DFT results

## Sr4In3Ge (Pmm2)
r2SCAN results
energy of formation: -0.59 eV/atom

## SrSbO₂Br (Cmcm)
r2SCAN results
energy of formation: -2.21 eV/atom

## Cs2As2O5 (P1)
r2SCAN results
energy of formation: -1.63 eV/atom

## CsRb₂CdCl₅ (I4/mcm)
r2SCAN+rVV10 results
energy of formation: -2.03 eV/atom